Simulation summary

SiCl$_{2}$ insertion into H$_{3}$Si-SiH$_{3}$ | MP2 (PySCF) | singlet–triplet splitting of the attacking species: 213.40 kJ/mol
Ga(CH$_{3}$) insertion into H$_{3}$Si-SiH$_{3}$ | MP2 (Psi4) | singlet–triplet splitting of the attacking species: 218.31 kJ/mol
Sb(NH$_{2}$) insertion into H$_{3}$Si-SiH$_{3}$ | CCSD(T) (PySCF, basis: cc-pV(T+d)Z) | singlet–triplet splitting of the attacking species: -48.81 kJ/mol
InH insertion into H$_{3}$Si-SiH$_{3}$ | CCSD(T) (Psi4, basis: cc-pV(Q+d)Z) | singlet–triplet splitting of the attacking species: 192.78 kJ/mol